First-principles data

When the etch step (*O)3SiF + CH2F2(g) → (*O)2SiF2 + *OCH2F (CH2F2 breaking the Si-O back bond) on amorphous SiO2 with 4.1 OH per nm² (at the Si that starts bonded to F at 1.58, O at 1.60, O at 1.61 and O at 1.63 Å, whose 1.63 Å bond breaks, 1.45 nm² cell) is calculated with r²SCAN+rVV10 (remark: this method missed its lab check on barriers; a lower path may exist; one patch of a glass that a learned potential made; one site of one small amorphous model; the reference surface relaxed to a lower form; the surface is metastable, as it has a lower form), the intrinsic activation barrier (referenced to the adsorbed reactants) is 2.52 eV, the ΔE‡ measured from the separated reactants is 2.10 eV, the reverse activation barrier is 3.47 eV and the overall forward barrier (maximum energy rise between any two states in reaction order) is 2.52 eV.
We ran HSE06-D3(BJ)//r²SCAN+rVV10 on the reaction SiH2* → SiH* + H* (decomposition of an adsorbed fragment; the group's H moves to a surface Si atom that is bonded to its site) bridging neighbouring atoms of two dimers in one row (Si and Si) on otherwise clean Si(001)-2x1 strained in plane by +1.5% (2.44 nm² cell) (remark: r2SCAN+rVV10 missed its lab check on barriers; a bare dimer is flat rather than buckled in some state; a state with two lone dangling bonds may have a lower, spin-polarized form; on this stretched face a flat dimer may be lower) and found that its activation energy barrier (E$_a$) is 1.08 eV and its barrier for the reverse reaction is 0.92 eV.
We ran rev-vdW-DF2//r²SCAN+rVV10 on the reaction Ge2H6(g) → GeH3* + GeH3* (dissociative adsorption; the two halves go to facing atoms of two dimer rows) at whichever two nearby dimer atoms give the lowest path (bare Ge and bare Ge) on clean Ge(001)-(2×1) (2.56 nm² cell) (remark: r2SCAN+rVV10 missed its lab check on barriers) and found that its transition-state energy relative to the adsorbed state is 0.60 eV, its apparent barrier referenced to separated reactants is 0.10 eV, its barrier for the reverse reaction is 1.34 eV and its max(E$_j$ − E$_i$) over all states i and later states j of the reaction path is 0.60 eV.
We ran RPBE//r²SCAN+rVV10 on the etch step (*Si)2GeCl2 + HCl(g) → (*Si)GeCl3 + *SiH (HCl breaking the Ge-Si back bond; once the site has reacted with 1 Cl2) on Si$_{0.5}$Ge$_{0.5}$(100)-2×1 capped with one Cl per dimer atom (at a site where one Ge atom starts bonded to Cl at 2.14, Cl at 2.24, Si at 2.37, Si at 2.46 Å, 1.22 nm² cell) (remark: r2SCAN+rVV10 missed its lab check on barriers; includes the strain of a crowded layer; one random arrangement of the alloy) and found that its ΔE‡ relative to the adsorbed state is 1.51 eV, its energy of the TS referenced to the separated reactants is 1.58 eV, its reverse activation barrier, E$_a$,rev is 1.70 eV and its largest cumulative energy rise between any state and a later one on the reaction pathway is 1.58 eV.